Relaxed structures from a DFT study of Sc on Si's site at the threading edge (a-type) dislocation in SiC (P63mc)

They can include metastable forms and reference structures, such as a clean host or a free molecule. Learned potentials proposed many of the starting structures, and made any amorphous part.

The defect in the dipole's cell (C240ScSi239, charge +1), relaxed in r2SCAN:
480
Lattice="13.9724 -16.1839 0.0157 16.7774 16.1839 -0.0009 0 0 10.0766" pbc="T T T"
Si 18.231 -8.57 0.013
Si 21.33 -8.546 0.015
Si 16.63 -5.833 0.011
Si 19.756 -5.743 0.017
Si 3.011 -3.261 0.004
Si 11.871 -3.203 0.008
Si 14.916 -3.143 0.009
Si 18.054 -3.048 0.012
Si 9.97 -0.532 0.006
Si 26.492 -0.409 0.012
Si 23.332 -0.299 0.019
Si 7.636 2.068 0.015
Si 9.001 4.901 0.003
Si 4.823 -0.753 0.059
Si 19.183 -0.255 0.097
C 5.972 -3.46 1.843
C 7.392 -1.004 1.79
C 16.835 2.413 1.841
C 19.697 2.618 1.823
C 14.813 -13.955 1.901
C 10.415 -11.254 1.89
C 13.482 -11.271 1.9
C 16.607 -11.293 1.911
C 8.994 -8.597 1.881
C 12.035 -8.61 1.893
C 15.112 -8.58 1.904
C 18.233 -8.565 1.913
C 21.329 -8.548 1.914
C 7.486 -6.011 1.871
C 10.515 -5.98 1.883
C 13.537 -5.903 1.898
C 16.626 -5.839 1.907
C 22.9 -5.767 1.908
C 19.766 -5.727 1.92
C 8.941 -3.413 1.869
C 3.041 -3.235 1.887
C 11.87 -3.226 1.897
C 14.904 -3.161 1.902
C 24.616 -3.084 1.909
C 18.036 -3.049 1.909
C 21.396 -2.948 1.901
C 4.73 -0.617 1.93
C 1.85 -0.479 1.875
C 10.061 -0.541 1.896
C 12.992 -0.455 1.889
C 15.992 -0.377 1.885
C 26.521 -0.416 1.903
C 29.589 -0.441 1.9
C 23.41 -0.322 1.913
C 7.467 1.953 1.905
C 4.028 2.146 1.893
C 10.777 2.211 1.893
C 13.878 2.302 1.878
C 25.469 2.298 1.885
C 28.493 2.251 1.895
C 22.582 2.49 1.858
C 5.808 4.799 1.899
C 8.958 4.853 1.904
C 12.095 4.971 1.891
C 15.149 5.044 1.876
C 24.187 5.028 1.875
C 18.138 5.129 1.866
C 21.174 5.143 1.876
C 10.462 7.658 1.895
C 13.558 7.7 1.886
C 16.606 7.732 1.879
C 19.649 7.703 1.876
C 22.721 7.652 1.874
C 21.206 10.228 1.87
C 18.183 10.346 1.881
C 12.054 10.382 1.89
C 15.138 10.384 1.885
C 16.823 13.04 1.886
C 13.765 13.063 1.889
C 19.006 -0.12 1.968
Si 13.187 -14.856 2.531
Si 11.906 -12.161 2.528
Si 14.998 -12.173 2.529
Si 10.495 -9.494 2.525
Si 13.561 -9.491 2.529
Si 16.662 -9.479 2.531
Si 19.787 -9.51 2.532
Si 9.005 -6.864 2.521
Si 5.948 -6.819 2.519
Si 12.041 -6.845 2.525
Si 15.1 -6.778 2.53
Si 18.218 -6.708 2.535
Si 21.326 -6.684 2.538
Si 7.467 -4.302 2.512
Si 4.453 -4.241 2.512
Si 10.458 -4.24 2.52
Si 13.433 -4.116 2.528
Si 16.526 -4.023 2.535
Si 22.982 -3.954 2.548
Si 26.142 -4.013 2.536
Si 19.724 -3.848 2.549
Si 5.982 -1.763 2.518
Si 8.831 -1.698 2.523
Si 3.215 -1.471 2.538
Si 11.609 -1.44 2.529
Si 14.586 -1.371 2.527
Si 24.908 -1.311 2.545
Si 27.997 -1.348 2.535
Si 17.654 -1.246 2.532
Si 5.508 1.099 2.51
Si 9.322 1.166 2.521
Si 2.321 1.276 2.514
Si 12.452 1.317 2.516
Si 15.475 1.396 2.509
Si 23.91 1.444 2.54
Si 26.906 1.356 2.531
Si 18.365 1.577 2.503
Si 7.4 3.86 2.513
Si 4.174 3.95 2.511
Si 10.591 4.012 2.514
Si 13.68 4.09 2.512
Si 25.636 4.068 2.523
Si 16.686 4.168 2.507
Si 22.649 4.239 2.527
Si 19.654 4.319 2.517
Si 8.919 6.709 2.521
Si 12.034 6.773 2.518
Si 15.097 6.815 2.515
Si 24.228 6.763 2.52
Si 18.12 6.857 2.516
Si 21.177 6.855 2.52
Si 19.666 9.425 2.518
Si 10.481 9.482 2.521
Si 13.587 9.483 2.518
Si 16.641 9.482 2.518
Si 18.277 12.096 2.521
Si 15.26 12.151 2.519
Si 17.065 14.81 2.518
Si 21.084 1.868 2.629
Si 21.906 -1.279 2.651
C 5.979 -1.831 4.325
C 18.29 1.612 4.347
C 13.241 -14.862 4.429
C 11.93 -12.169 4.423
C 15.023 -12.18 4.428
C 10.502 -9.503 4.416
C 13.571 -9.498 4.424
C 16.671 -9.486 4.433
C 19.788 -9.525 4.44
C 9.005 -6.873 4.404
C 12.037 -6.853 4.416
C 5.945 -6.825 4.398
C 15.098 -6.784 4.43
C 18.222 -6.714 4.441
C 21.329 -6.693 4.444
C 4.451 -4.264 4.381
C 7.464 -4.322 4.386
C 10.438 -4.25 4.401
C 13.406 -4.131 4.422
C 16.506 -4.029 4.438
C 26.165 -4.018 4.437
C 8.787 -1.716 4.394
C 3.253 -1.503 4.41
C 11.55 -1.47 4.419
C 14.525 -1.385 4.421
C 28.052 -1.356 4.428
C 17.514 -1.317 4.386
C 24.955 -1.312 4.43
C 21.852 -1.234 4.429
C 5.584 1.093 4.428
C 9.261 1.165 4.43
C 2.383 1.274 4.42
C 12.385 1.305 4.419
C 26.955 1.345 4.423
C 15.41 1.377 4.406
C 23.95 1.417 4.416
C 21.082 1.663 4.381
C 4.191 3.939 4.418
C 7.399 3.853 4.42
C 10.574 4 4.418
C 13.656 4.075 4.411
C 25.65 4.056 4.417
C 16.66 4.17 4.403
C 22.654 4.205 4.402
C 19.649 4.301 4.395
C 8.919 6.698 4.423
C 12.03 6.762 4.417
C 15.091 6.81 4.408
C 21.175 6.844 4.397
C 24.23 6.756 4.405
C 18.117 6.851 4.398
C 19.666 9.415 4.396
C 10.488 9.47 4.425
C 13.596 9.478 4.415
C 16.648 9.476 4.405
C 15.286 12.144 4.411
C 18.295 12.082 4.4
C 17.118 14.798 4.413
C 22.99 -3.969 4.456
C 19.742 -3.823 4.454
Sc 19.633 -0.183 4.655
Si 10.429 -11.264 5.046
Si 13.497 -11.278 5.048
Si 16.617 -11.301 5.047
Si 8.996 -8.607 5.042
Si 12.039 -8.617 5.046
Si 15.115 -8.587 5.049
Si 7.482 -6.032 5.038
Si 10.508 -5.99 5.043
Si 13.528 -5.912 5.047
Si 5.962 -3.513 5.037
Si 8.921 -3.444 5.044
Si 3.054 -3.265 5.033
Si 11.842 -3.246 5.045
Si 14.867 -3.161 5.048
Si 4.806 -0.668 5.01
Si 12.93 -0.471 5.049
Si 15.961 -0.386 5.041
Si 23.473 -0.342 5.036
Si 7.485 2.015 5.05
Si 4.063 2.138 5.042
Si 10.758 2.205 5.046
Si 13.849 2.283 5.039
Si 16.814 2.397 5.033
Si 22.573 2.452 5.039
Si 19.666 2.567 5.042
Si 5.806 4.805 5.037
Si 8.967 4.856 5.032
Si 12.092 4.959 5.035
Si 15.138 5.035 5.034
Si 24.188 5.017 5.043
Si 18.128 5.115 5.037
Si 21.169 5.12 5.034
Si 10.471 7.65 5.037
Si 22.716 7.638 5.038
Si 13.562 7.692 5.036
Si 16.607 7.721 5.035
Si 19.646 7.69 5.035
Si 21.2 10.208 5.036
Si 18.189 10.332 5.034
Si 12.07 10.375 5.039
Si 15.152 10.375 5.037
Si 16.853 13.028 5.037
Si 13.8 13.056 5.037
Si 14.851 -13.963 5.052
Si 18.233 -8.571 5.052
Si 21.331 -8.557 5.054
Si 16.621 -5.845 5.056
Si 22.916 -5.784 5.061
Si 19.766 -5.737 5.057
Si 24.65 -3.089 5.059
Si 18.013 -3.029 5.08
Si 21.443 -2.965 5.08
Si 7.315 -1.074 5.128
Si 9.991 -0.567 5.063
Si 1.912 -0.493 5.058
Si 29.649 -0.45 5.055
Si 26.586 -0.425 5.051
Si 28.532 2.241 5.051
Si 25.501 2.285 5.052
C 14.85 -13.963 6.945
C 13.493 -11.27 6.937
C 16.616 -11.302 6.942
C 10.429 -11.25 6.932
C 9.002 -8.58 6.922
C 12.038 -8.599 6.932
C 15.113 -8.584 6.941
C 7.486 -5.998 6.911
C 10.502 -5.952 6.923
C 13.527 -5.898 6.937
C 16.62 -5.849 6.95
C 5.954 -3.496 6.894
C 8.888 -3.36 6.904
C 3.046 -3.268 6.903
C 11.828 -3.221 6.928
C 14.872 -3.165 6.938
C 5.145 -0.775 6.877
C 6.787 -0.809 6.891
C 9.822 -0.555 6.935
C 2.036 -0.501 6.94
C 12.886 -0.466 6.935
C 15.929 -0.414 6.926
C 18.971 -0.357 6.897
C 26.592 -0.422 6.94
C 29.674 -0.448 6.943
C 23.538 -0.343 6.916
C 4.087 2.124 6.938
C 7.58 2.083 6.94
C 10.796 2.224 6.94
C 28.527 2.247 6.939
C 13.877 2.291 6.928
C 25.504 2.297 6.935
C 16.871 2.351 6.919
C 22.616 2.542 6.895
C 19.734 2.573 6.903
C 5.822 4.792 6.938
C 8.989 4.891 6.928
C 12.107 4.98 6.927
C 15.161 5.034 6.921
C 18.151 5.123 6.912
C 24.198 5.054 6.92
C 21.174 5.175 6.899
C 10.468 7.673 6.933
C 13.565 7.704 6.926
C 16.611 7.733 6.917
C 19.644 7.716 6.91
C 22.72 7.673 6.913
C 21.197 10.23 6.909
C 18.184 10.347 6.914
C 12.055 10.393 6.933
C 15.146 10.389 6.924
C 16.849 13.039 6.92
C 13.78 13.067 6.926
C 18.233 -8.578 6.95
C 21.331 -8.556 6.952
C 19.757 -5.746 6.954
C 22.885 -5.75 6.959
C 18.013 -3.076 6.966
C 24.603 -3.07 6.954
C 21.33 -2.893 6.974
Si 7.357 -2.57 7.547
Si 4.585 -2.484 7.543
Si 17.375 0.549 7.522
Si 22.316 0.845 7.548
Si 21.181 3.478 7.545
Si 16.499 -13.101 7.574
Si 13.339 -13.046 7.57
Si 11.979 -10.369 7.567
Si 15.07 -10.384 7.569
Si 18.22 -10.429 7.572
Si 8.955 -10.315 7.564
Si 7.486 -7.714 7.559
Si 10.521 -7.708 7.563
Si 13.565 -7.688 7.567
Si 16.66 -7.668 7.571
Si 19.777 -7.613 7.573
Si 5.958 -5.183 7.556
Si 8.971 -5.108 7.561
Si 11.976 -5.007 7.564
Si 15.031 -4.961 7.567
Si 18.141 -4.884 7.574
Si 24.49 -4.872 7.572
Si 21.319 -4.78 7.578
Si 10.263 -2.336 7.561
Si 13.274 -2.256 7.562
Si 16.346 -2.193 7.563
Si 26.253 -2.195 7.57
Si 23.073 -2.091 7.573
Si 19.51 -2.037 7.577
Si 3.752 0.348 7.565
Si 8.116 0.337 7.569
Si 0.552 0.45 7.561
Si 11.255 0.448 7.568
Si 14.325 0.512 7.559
Si 25.144 0.53 7.568
Si 28.199 0.478 7.572
Si 20.092 0.867 7.552
Si 5.827 2.927 7.573
Si 9.125 3.086 7.562
Si 12.286 3.19 7.559
Si 15.329 3.249 7.552
Si 27.057 3.17 7.569
Si 24.115 3.322 7.558
Si 18.241 3.385 7.551
Si 7.384 5.769 7.558
Si 10.519 5.854 7.557
Si 13.613 5.915 7.555
Si 16.636 5.978 7.554
Si 19.65 5.998 7.554
Si 22.706 5.958 7.559
Si 21.185 8.515 7.555
Si 8.905 8.587 7.56
Si 12.02 8.592 7.557
Si 15.095 8.616 7.555
Si 18.139 8.6 7.554
Si 19.728 11.168 7.553
Si 13.633 11.286 7.556
Si 16.703 11.268 7.555
Si 18.423 13.908 7.555
Si 15.378 13.962 7.555
C 8.944 -10.309 9.445
C 7.489 -7.696 9.439
C 10.522 -7.699 9.45
C 5.962 -5.15 9.429
C 8.987 -5.089 9.441
C 4.531 -2.465 9.432
C 7.413 -2.539 9.4
C 3.568 0.377 9.437
C 8.307 0.367 9.422
C 17.474 0.606 9.446
C 22.041 0.857 9.44
C 15.362 3.278 9.433
C 24.087 3.326 9.432
C 18.287 3.401 9.415
C 21.197 3.535 9.41
C 13.621 5.93 9.449
C 16.648 5.989 9.438
C 19.657 6.019 9.434
C 22.713 5.979 9.436
C 21.191 8.53 9.437
C 15.091 8.625 9.448
C 18.136 8.612 9.442
C 19.717 11.178 9.444
C 16.686 11.28 9.448
C 18.376 13.922 9.446
C 14.43 -15.721 9.462
C 16.47 -13.092 9.475
C 13.302 -13.036 9.465
C 11.966 -10.361 9.458
C 15.059 -10.377 9.47
C 18.221 -10.434 9.479
C 13.565 -7.678 9.464
C 16.664 -7.663 9.474
C 19.775 -7.605 9.481
C 22.874 -7.592 9.479
C 11.989 -4.989 9.458
C 15.048 -4.95 9.466
C 18.155 -4.876 9.477
C 24.474 -4.863 9.473
C 21.317 -4.784 9.484
C 10.308 -2.31 9.452
C 13.322 -2.24 9.46
C 16.399 -2.182 9.467
C 26.206 -2.188 9.471
C 19.595 -2.067 9.513
C 23.024 -2.09 9.479
C 11.357 0.471 9.451
C 14.405 0.533 9.45
C 25.02 0.543 9.467
C 28.117 0.488 9.465
C 20.418 0.897 9.452
C 5.829 2.877 9.472
C 9.146 3.093 9.474
C 12.318 3.207 9.455
C 27.02 3.182 9.455
C 7.382 5.767 9.466
C 10.523 5.861 9.462
C 12.013 8.601 9.456
C 13.613 11.295 9.452
C 15.331 13.971 9.45
Si 16.93 2.375 10.048
Si 19.807 2.577 10.044
Si 14.794 -13.957 10.088
Si 13.471 -11.262 10.087
Si 16.597 -11.293 10.09
Si 10.408 -11.24 10.083
Si 8.994 -8.574 10.079
Si 12.032 -8.592 10.083
Si 15.108 -8.574 10.087
Si 7.487 -5.979 10.075
Si 10.513 -5.948 10.078
Si 13.54 -5.884 10.084
Si 22.883 -5.745 10.085
Si 5.957 -3.438 10.053
Si 8.922 -3.35 10.069
Si 24.573 -3.057 10.086
Si 21.319 -2.917 10.074
Si 7.124 -0.834 10.078
Si 1.901 -0.491 10.067
Si 12.987 -0.448 10.08
Si 16.046 -0.379 10.074
Si 29.588 -0.44 10.089
Si 4.023 2.126 10.074
Si 10.856 2.236 10.077
Si 13.941 2.308 10.069
Si 25.448 2.31 10.08
Si 28.474 2.255 10.086
Si 22.556 2.537 10.059
Si 5.821 4.794 10.074
Si 12.127 4.993 10.075
Si 15.182 5.046 10.067
Si 18.174 5.126 10.066
Si 24.178 5.054 10.074
Si 21.178 5.197 10.078
Si 10.472 7.68 10.075
Si 13.567 7.712 10.073
Si 16.614 7.736 10.073
Si 19.647 7.729 10.075
Si 22.723 7.684 10.076
Si 21.2 10.247 10.073
Si 12.044 10.401 10.073
Si 15.133 10.395 10.074
Si 18.172 10.351 10.075
Si 16.81 13.048 10.076
Si 13.744 13.076 10.075

The defect in the dipole's cell (C240ScSi239, charge +1), relaxed in r2SCAN:
480
Lattice="13.9724 -16.1839 0.0157 16.7774 16.1839 -0.0009 0 0 10.0766" pbc="T T T"
Si 19.746 -5.758 0.017
Si 22.878 -5.741 0.016
Si 3.005 -3.273 0.002
Si 18.028 -3.059 0.012
Si 24.56 -3.044 0.022
Si 21.303 -2.948 0.03
Si 16.008 -0.393 0.011
Si 26.505 -0.399 0.018
Si 4.054 2.113 0.009
Si 7.646 2.105 0.02
Si 9.01 4.917 0.002
Si 13.738 13.082 -0.001
Si 4.809 -0.772 0.057
Si 7.104 -0.801 0.083
Si 19.141 -0.262 0.07
Si 23.364 -0.274 0.059
C 5.957 -3.476 1.848
C 19.715 2.608 1.836
C 22.648 2.554 1.841
C 14.854 -13.968 1.899
C 13.503 -11.275 1.897
C 16.631 -11.317 1.908
C 10.442 -11.241 1.888
C 9.007 -8.587 1.881
C 12.042 -8.602 1.892
C 15.116 -8.592 1.901
C 18.226 -8.579 1.908
C 21.331 -8.547 1.911
C 7.483 -6.013 1.875
C 10.502 -5.962 1.886
C 13.525 -5.905 1.896
C 16.609 -5.852 1.902
C 19.732 -5.77 1.916
C 22.892 -5.759 1.912
C 8.9 -3.369 1.883
C 3.025 -3.268 1.886
C 11.839 -3.223 1.896
C 14.871 -3.169 1.9
C 18.001 -3.071 1.908
C 21.302 -3.068 1.898
C 24.587 -3.062 1.912
C 4.701 -0.671 1.919
C 7.28 -0.748 1.921
C 1.866 -0.488 1.869
C 9.986 -0.53 1.877
C 12.938 -0.453 1.888
C 15.963 -0.399 1.897
C 26.55 -0.406 1.902
C 29.611 -0.441 1.895
C 19.001 -0.173 1.923
C 23.498 -0.213 1.904
C 4.114 2.096 1.898
C 7.51 2.06 1.904
C 10.778 2.216 1.895
C 13.883 2.295 1.886
C 25.518 2.336 1.882
C 28.528 2.254 1.891
C 16.868 2.384 1.87
C 5.822 4.813 1.894
C 8.979 4.885 1.902
C 12.105 4.975 1.893
C 15.16 5.033 1.884
C 18.146 5.119 1.871
C 21.184 5.145 1.879
C 24.219 5.053 1.872
C 10.469 7.673 1.895
C 13.561 7.701 1.889
C 16.607 7.721 1.882
C 19.648 7.694 1.878
C 22.726 7.65 1.877
C 21.199 10.213 1.874
C 18.175 10.33 1.882
C 12.048 10.395 1.891
C 15.134 10.38 1.886
C 16.818 13.031 1.886
C 13.758 13.065 1.889
Si 13.22 -14.857 2.527
Si 11.929 -12.159 2.524
Si 15.023 -12.184 2.524
Si 10.507 -9.487 2.524
Si 13.568 -9.495 2.526
Si 16.669 -9.499 2.528
Si 19.788 -9.51 2.528
Si 9.003 -6.859 2.524
Si 5.946 -6.822 2.522
Si 12.029 -6.839 2.525
Si 15.09 -6.79 2.527
Si 18.202 -6.733 2.529
Si 21.319 -6.684 2.531
Si 4.446 -4.261 2.518
Si 7.451 -4.307 2.519
Si 10.417 -4.219 2.524
Si 13.402 -4.123 2.526
Si 16.498 -4.043 2.527
Si 26.115 -3.992 2.535
Si 19.714 -3.901 2.532
Si 22.907 -3.906 2.534
Si 5.976 -1.799 2.53
Si 8.707 -1.646 2.533
Si 3.204 -1.521 2.539
Si 11.547 -1.449 2.525
Si 14.542 -1.385 2.517
Si 17.66 -1.27 2.502
Si 24.873 -1.267 2.529
Si 28.007 -1.345 2.531
Sc 21.332 -0.922 2.524
Si 5.723 0.99 2.473
Si 9.283 1.199 2.508
Si 2.381 1.262 2.506
Si 12.437 1.325 2.515
Si 15.477 1.385 2.51
Si 26.936 1.363 2.523
Si 18.418 1.506 2.489
Si 23.965 1.467 2.517
Si 4.214 3.917 2.503
Si 7.423 3.901 2.503
Si 10.595 4.024 2.513
Si 13.682 4.09 2.515
Si 25.669 4.086 2.52
Si 16.7 4.154 2.511
Si 19.667 4.318 2.522
Si 22.688 4.276 2.526
Si 8.928 6.726 2.517
Si 12.033 6.782 2.518
Si 15.098 6.811 2.518
Si 24.244 6.778 2.521
Si 18.122 6.85 2.519
Si 21.181 6.857 2.522
Si 19.661 9.415 2.521
Si 10.47 9.501 2.518
Si 13.579 9.491 2.518
Si 16.633 9.474 2.52
Si 15.249 12.15 2.519
Si 18.264 12.075 2.522
Si 17.075 14.799 2.518
Si 21.168 1.985 2.632
C 5.953 -1.87 4.332
C 21.158 1.666 4.345
C 13.268 -14.866 4.425
C 11.948 -12.169 4.419
C 15.04 -12.189 4.424
C 10.51 -9.498 4.415
C 13.573 -9.502 4.422
C 16.674 -9.5 4.43
C 19.79 -9.522 4.437
C 9.001 -6.87 4.406
C 5.942 -6.832 4.402
C 12.024 -6.849 4.416
C 15.083 -6.797 4.427
C 18.205 -6.726 4.437
C 21.32 -6.687 4.44
C 4.441 -4.283 4.388
C 7.45 -4.329 4.392
C 10.406 -4.236 4.405
C 13.378 -4.136 4.42
C 16.476 -4.052 4.433
C 26.156 -4.01 4.437
C 8.73 -1.691 4.399
C 3.24 -1.531 4.405
C 11.505 -1.466 4.414
C 14.481 -1.407 4.413
C 28.066 -1.357 4.424
C 17.566 -1.322 4.4
C 24.976 -1.305 4.424
C 5.673 1.047 4.417
C 9.258 1.183 4.423
C 2.417 1.258 4.416
C 12.382 1.309 4.42
C 15.411 1.374 4.414
C 23.999 1.432 4.411
C 26.986 1.35 4.418
C 18.321 1.551 4.401
C 4.218 3.921 4.412
C 7.414 3.871 4.416
C 10.58 4.009 4.416
C 13.661 4.074 4.415
C 25.673 4.069 4.414
C 16.679 4.15 4.409
C 22.679 4.22 4.403
C 19.667 4.262 4.4
C 8.922 6.711 4.42
C 12.029 6.769 4.418
C 15.094 6.8 4.412
C 18.122 6.832 4.403
C 21.177 6.836 4.399
C 24.239 6.763 4.405
C 19.66 9.401 4.399
C 10.479 9.489 4.423
C 13.591 9.479 4.416
C 16.644 9.464 4.407
C 15.281 12.139 4.411
C 18.285 12.067 4.4
C 17.125 14.788 4.41
C 22.967 -3.932 4.45
C 19.713 -3.846 4.451
C 21.923 -1.233 4.535
Si 14.879 -13.971 5.048
Si 10.448 -11.259 5.045
Si 13.513 -11.283 5.044
Si 16.635 -11.317 5.042
Si 9.004 -8.602 5.044
Si 12.042 -8.615 5.045
Si 15.116 -8.599 5.045
Si 18.231 -8.578 5.048
Si 21.33 -8.549 5.05
Si 7.478 -6.034 5.044
Si 10.495 -5.981 5.045
Si 13.515 -5.92 5.046
Si 16.602 -5.861 5.048
Si 19.751 -5.744 5.05
Si 3.044 -3.287 5.038
Si 11.814 -3.244 5.045
Si 14.843 -3.186 5.046
Si 4.786 -0.694 5.006
Si 12.882 -0.468 5.047
Si 26.6 -0.419 5.043
Si 23.515 -0.33 5.039
Si 7.505 2.03 5.043
Si 4.11 2.114 5.027
Si 10.751 2.215 5.041
Si 28.556 2.241 5.047
Si 13.836 2.288 5.044
Si 25.536 2.296 5.047
Si 19.737 2.524 5.04
Si 22.633 2.461 5.034
Si 5.82 4.808 5.033
Si 8.97 4.871 5.03
Si 12.091 4.968 5.036
Si 15.143 5.029 5.039
Si 24.213 5.027 5.044
Si 18.149 5.098 5.043
Si 21.183 5.113 5.034
Si 22.72 7.634 5.041
Si 10.467 7.666 5.036
Si 13.561 7.694 5.038
Si 16.61 7.71 5.039
Si 19.648 7.68 5.039
Si 21.195 10.195 5.042
Si 18.183 10.32 5.037
Si 12.062 10.386 5.038
Si 15.147 10.371 5.038
Si 16.847 13.021 5.037
Si 13.794 13.059 5.036
Si 22.899 -5.76 5.053
Si 5.95 -3.528 5.053
Si 8.887 -3.419 5.052
Si 17.989 -3.09 5.053
Si 24.637 -3.071 5.052
Si 21.415 -2.942 5.098
Si 7.249 -0.984 5.097
Si 9.946 -0.552 5.062
Si 1.916 -0.5 5.056
Si 29.658 -0.452 5.053
Si 15.849 -0.387 5.051
Si 18.628 -0.088 5.126
Si 16.799 2.402 5.053
C 14.871 -13.967 6.941
C 13.508 -11.271 6.934
C 16.629 -11.31 6.937
C 10.446 -11.243 6.929
C 9.008 -8.576 6.923
C 12.041 -8.595 6.931
C 15.115 -8.588 6.938
C 18.231 -8.582 6.946
C 21.332 -8.551 6.948
C 7.483 -5.998 6.917
C 10.493 -5.944 6.925
C 13.518 -5.897 6.935
C 16.608 -5.853 6.945
C 19.743 -5.753 6.949
C 5.95 -3.499 6.908
C 3.038 -3.28 6.904
C 8.865 -3.347 6.914
C 11.809 -3.217 6.927
C 14.853 -3.166 6.935
C 17.994 -3.077 6.949
C 5.128 -0.784 6.875
C 6.764 -0.805 6.891
C 2.039 -0.509 6.936
C 9.796 -0.545 6.937
C 12.859 -0.465 6.932
C 15.899 -0.411 6.931
C 26.608 -0.416 6.934
C 29.685 -0.45 6.939
C 18.94 -0.315 6.901
C 23.569 -0.325 6.929
C 4.111 2.114 6.927
C 7.586 2.094 6.936
C 10.794 2.232 6.935
C 28.549 2.249 6.935
C 13.874 2.294 6.934
C 25.53 2.31 6.93
C 16.864 2.366 6.932
C 22.635 2.546 6.895
C 19.748 2.569 6.899
C 5.831 4.796 6.934
C 8.995 4.902 6.925
C 12.109 4.986 6.928
C 15.164 5.033 6.926
C 18.16 5.116 6.917
C 24.212 5.06 6.919
C 21.183 5.174 6.9
C 10.469 7.683 6.931
C 13.565 7.707 6.928
C 16.612 7.726 6.921
C 19.646 7.71 6.913
C 22.724 7.671 6.915
C 21.195 10.223 6.913
C 18.18 10.338 6.916
C 12.05 10.4 6.933
C 15.143 10.387 6.925
C 16.845 13.034 6.919
C 13.776 13.069 6.925
C 22.876 -5.738 6.953
C 24.591 -3.059 6.952
C 21.294 -2.893 6.994
Si 4.574 -2.494 7.543
Si 21.201 3.48 7.545
Si 16.522 -13.109 7.57
Si 13.36 -13.048 7.567
Si 11.995 -10.367 7.565
Si 15.083 -10.39 7.566
Si 18.228 -10.432 7.568
Si 8.972 -10.311 7.564
Si 7.491 -7.714 7.562
Si 10.524 -7.702 7.564
Si 13.568 -7.69 7.565
Si 16.66 -7.674 7.568
Si 19.773 -7.618 7.569
Si 22.875 -7.587 7.573
Si 5.955 -5.185 7.564
Si 8.961 -5.096 7.566
Si 11.966 -5.004 7.563
Si 15.021 -4.968 7.566
Si 18.129 -4.896 7.569
Si 24.481 -4.86 7.573
Si 21.302 -4.791 7.58
Si 7.338 -2.544 7.564
Si 10.242 -2.328 7.561
Si 13.251 -2.257 7.562
Si 16.325 -2.206 7.566
Si 26.249 -2.187 7.571
Si 19.512 -2.094 7.573
Si 23.069 -2.073 7.588
Si 3.753 0.345 7.564
Si 8.083 0.344 7.58
Si 0.561 0.447 7.558
Si 11.225 0.457 7.566
Si 14.28 0.517 7.57
Si 25.172 0.545 7.571
Si 28.212 0.481 7.569
Si 17.274 0.608 7.585
Si 22.344 0.846 7.556
Si 20.124 0.888 7.556
Si 5.839 2.931 7.569
Si 9.126 3.099 7.559
Si 12.277 3.198 7.562
Si 27.082 3.177 7.566
Si 15.316 3.262 7.568
Si 24.14 3.327 7.556
Si 18.256 3.387 7.557
Si 7.388 5.776 7.555
Si 10.521 5.866 7.556
Si 13.613 5.922 7.559
Si 16.641 5.976 7.559
Si 19.66 5.995 7.558
Si 22.719 5.957 7.56
Si 21.188 8.51 7.559
Si 12.018 8.602 7.558
Si 15.095 8.616 7.557
Si 18.14 8.594 7.557
Si 19.724 11.158 7.556
Si 13.628 11.29 7.556
Si 16.699 11.264 7.556
Si 18.419 13.902 7.554
Si 15.376 13.962 7.554
C 8.962 -10.302 9.444
C 7.494 -7.695 9.441
C 5.96 -5.151 9.435
C 8.978 -5.076 9.449
C 4.521 -2.478 9.427
C 7.396 -2.504 9.431
C 3.569 0.371 9.432
C 8.281 0.38 9.436
C 11.334 0.477 9.449
C 20.404 0.887 9.445
C 22.046 0.866 9.446
C 15.363 3.273 9.449
C 24.109 3.336 9.425
C 18.294 3.39 9.422
C 21.203 3.534 9.41
C 16.653 5.981 9.443
C 19.663 6.014 9.437
C 22.723 5.978 9.437
C 21.194 8.524 9.44
C 15.094 8.623 9.449
C 18.137 8.603 9.444
C 19.713 11.167 9.446
C 16.685 11.276 9.449
C 18.373 13.915 9.445
C 15.331 13.971 9.449
C 14.441 -15.724 9.458
C 16.497 -13.102 9.473
C 13.328 -13.037 9.461
C 11.984 -10.356 9.456
C 15.076 -10.382 9.467
C 18.229 -10.436 9.474
C 10.526 -7.691 9.451
C 13.57 -7.677 9.462
C 16.664 -7.667 9.469
C 19.771 -7.613 9.475
C 22.876 -7.588 9.476
C 11.981 -4.984 9.458
C 15.037 -4.951 9.464
C 18.142 -4.881 9.472
C 24.467 -4.854 9.474
C 21.303 -4.802 9.472
C 10.29 -2.301 9.452
C 13.3 -2.236 9.459
C 16.373 -2.184 9.466
C 26.203 -2.18 9.471
C 19.556 -2.062 9.49
C 23.011 -2.076 9.498
C 14.379 0.531 9.457
C 28.135 0.493 9.461
C 17.437 0.605 9.455
C 25.049 0.566 9.456
C 5.846 2.884 9.467
C 9.158 3.11 9.466
C 12.319 3.21 9.458
C 27.048 3.193 9.45
C 7.39 5.773 9.462
C 10.532 5.873 9.46
C 13.628 5.931 9.453
C 12.017 8.608 9.456
C 13.612 11.298 9.452
Si 19.819 2.574 10.05
Si 14.82 -13.961 10.085
Si 13.489 -11.263 10.084
Si 16.614 -11.303 10.088
Si 10.429 -11.234 10.081
Si 9.003 -8.569 10.08
Si 12.039 -8.588 10.082
Si 15.113 -8.58 10.085
Si 18.231 -8.577 10.087
Si 21.332 -8.543 10.089
Si 7.484 -5.978 10.08
Si 10.504 -5.938 10.081
Si 13.531 -5.886 10.083
Si 16.62 -5.841 10.085
Si 5.951 -3.437 10.059
Si 8.9 -3.332 10.08
Si 11.847 -3.199 10.082
Si 14.89 -3.149 10.083
Si 1.91 -0.495 10.06
Si 9.932 -0.519 10.068
Si 12.948 -0.446 10.078
Si 29.6 -0.439 10.086
Si 10.848 2.247 10.079
Si 13.931 2.31 10.078
Si 25.478 2.323 10.08
Si 28.499 2.258 10.083
Si 16.931 2.38 10.071
Si 22.58 2.55 10.054
Si 5.831 4.798 10.072
Si 12.129 5 10.077
Si 15.184 5.047 10.075
Si 18.182 5.123 10.07
Si 24.198 5.061 10.072
Si 21.189 5.197 10.081
Si 10.474 7.692 10.076
Si 13.567 7.718 10.075
Si 16.615 7.733 10.076
Si 19.649 7.725 10.078
Si 22.73 7.683 10.078
Si 21.199 10.242 10.077
Si 18.168 10.344 10.077
Si 12.038 10.413 10.075
Si 15.129 10.396 10.075
Si 16.806 13.046 10.075
